Computed values

Crystal & Space group & Case & Theory & Remark & Substitution energy [eV] \\
\hline
SnPt3La2 & #194 & Al_Sn center, on 1 of 6 sublattice sites & MACE-MPA-0 (machine-learned potential) & - & -0.2 \\
Pd4ScBa2Sb3 & #21 & La_Ba center, on 1 of 6 sublattice sites & hybrid DFT (HSE06) & - & -0.8 \\
Hf2TiV2S10 & P-3m1 & Nb substituting for V, 1 in 6 & r²SCAN+rVV10 & - & -0.9 \\
CuAgSrSi2 & #119 & Pb_Si center, on 1 of 10 sublattice sites & PET-OMat-S (machine-learned potential) & - & 0.7 \\
Ni3Co3Cr2 & #47 & Mn_Ni center (next to 6 Co, 4 Cr and 2 Ni), on 1 of 12 sublattice sites & MACE-MPA-0 (machine-learned potential) & - & 0.0 \\
purple plague (Al2Au) & #225 & Li_Al center, on 1 of 32 sublattice sites & PET-MAD-S 1.6 (machine-learned potential) & - & 0.3 \\
chalcopyrite AlAgS2 & - & Re_Ag center, on 1 of 8 sublattice sites & DFT (r2SCAN) & - & 4.6 \\
TaHfB4 & #191 & vanadium-for-hafnium substitution, on 1 of 4 sublattice sites & DFT (r2SCAN) & doubtful & 1.2 \\
WTa2Zr2C5 & #12 & Ti_Zr center, on 1 of 6 sublattice sites & hybrid DFT (HSE06) & - & 0.1 \\
AgSbS2 & #62 & P_Sb center, on 1 of 8 sublattice sites & mBEEF & doubtful: it includes the strain energy of another functional's geometry & 0.4 \\
Mn2BaAs2 & #139 & Y_Ba center, on 1 of 5 sublattice sites & DFT (PBEsol) & - & 1.2 \\
anti-ThCr2Si2-type BiLa2O2 & - & Sc_La center, on 1 of 10 sublattice sites & hybrid DFT (HSE06) & - & 0.5 \\
Ni5Cr3 & #65 & Au_Ni center (site 1 of 3), on 1 of 20 sublattice sites & DFT (PBEsol) & doubtful & 0.6 \\
Mg8Ca & #139 & Cd_Mg center (next to 1 Ca and 11 Mg), on 1 of 24 sublattice sites & hybrid DFT (HSE06) & - & -0.3 \\
Ba2Au & I41/amd & Zn substituting for Au, 1 in 8 & hybrid DFT (HSE06) & - & 1.5 \\
BiSnIn3 & #12 & Cd_In center (next to 3 Bi, 6 In and 3 Sn), on 1 of 18 sublattice sites & DFT (r2SCAN) & doubtful: it includes the strain energy of another functional's geometry & 0.3 \\
HfZrBiSb & P-3m1 & Ge substituting for Sb (next to 6 Zr), 1 in 8 & DFT (PBEsol) & - & -0.7 \\
ordered Cs0.5Rb0.5Cd0.5Hg0.5Sb & #156 & Ga_Hg center, on 1 of 4 sublattice sites & MACE-MPA-0 (machine-learned potential) & - & 0.3 \\
ordered Mg0.4Zn0.6Se0.4Te0.6 & #8 & Al_Zn center (site 1 of 3), on 1 of 9 sublattice sites & r²SCAN+D3(BJ)-ATM & - & 1.4 \\
Pd4NiAl5 & P4/mmm & In substituting for Al (site 1 of 3), 1 in 20 & r²SCAN+rVV10 & doubtful: it includes the strain energy of another functional's geometry & 1.0 \\
Sn4Ag11Ni & #25 & In_Ag center (site 1 of 7), on 1 of 22 sublattice sites & DFT (r2SCAN) & - & 0.3 \\
MgY2Ag & Fm-3m & Cu substituting for Ag, 1 in 8 & DFT (r2SCAN) & - & 0.4 \\
ordered Cs0.5Rb0.5CdSb & #99 & Na_Cd center, on 1 of 8 sublattice sites & PET-OMat-S (machine-learned potential) & - & -0.1 \\
AlMn & #221 & As_Al center, on 1 of 16 sublattice sites & hybrid DFT (HSE06) & doubtful: it includes the strain energy of another functional's geometry & 1.2 \\
ScYB4 & #191 & Hf_Y center, on 1 of 9 sublattice sites & DFT (r2SCAN) & - & -0.9 \\
Ta3B4 & #71 & Pd_Ta center (7-fold site), on 1 of 15 sublattice sites & hybrid DFT (HSE06) & - & 2.4 \\
Sn2Ge7Si3 & #8 & Al_Sn center (next to 3 Ge and 1 Si), on 1 of 6 sublattice sites & DFT (r2SCAN) & - & -0.3 \\
Pt2CoFe9 & #123 & Al_Fe center (site 1 of 4), on 1 of 18 sublattice sites & DFT (r2SCAN) & - & -0.9 \\
Sn9La2Mg & #123 & Ga_Sn center (site 3 of 4), on 1 of 18 sublattice sites & OFR2 & doubtful: it includes the strain energy of another functional's geometry & 0.2 \\
ZrTe & - & Cl_Te center in a sheet, on 1 of 18 sublattice sites & DFT (PBEsol) & doubtful & 0.2 \\
YScPt2 & Fm-3m & Mn substituting for Sc, 1 in 8 & r²SCAN+rVV10 & - & 1.2 \\
Zn5Ag2Ru & #12 & Cu_Zn center (next to 4 Ru and 8 Zn), on 1 of 20 sublattice sites & hybrid DFT (HSE06) & - & -0.1 \\